We ran HSE06 on AgAl5S8 [C2, monoclinic] and found that its calculated direct band gap is 2.94 eV.

When Na2GeTeO6 [P21/c, monoclinic] is calculated with r2SCAN, the calculated direct band gap is 1.85 eV.

When Ba2ZnF6 [Cmce, orthorhombic] is calculated with HSE06, the calculated direct band gap is 7.42 eV.

We ran r2SCAN on Nb3F7 [P-6, hexagonal] and found that its calculated direct band gap is 0.35 eV.

We ran r²SCAN+rVV10 on CrCl2 [C2/m, monoclinic] and found that its calculated direct band gap is 1.21 eV.

We ran HSE06 on HfSeS [F-43m, cubic] and found that its calculated direct band gap is 0.99 eV.

When Ba6TeO6(O2)3 [R-3, rhombohedral] is calculated with HSE06, the calculated direct band gap is 3.94 eV.

We ran HSE06 on GeO [P21/c] and found that its calculated direct band gap is 2.53 eV.

We ran r²SCAN+rVV10 on Pb2OS [C2/c, monoclinic] and found that its calculated direct band gap is 1.08 eV.

We ran r²SCANh on Tl2Re3Se6 [C2/c, monoclinic] and found that its calculated direct band gap is 1.92 eV and its crystal density is 8.87 g/cc.

We ran HSE06 on HgAs2O6 [P-31m, trigonal] and found that its calculated direct band gap is 3.52 eV.

When ZnAlF5 [C2/c] is calculated with r2SCAN, the calculated direct band gap is 6.27 eV.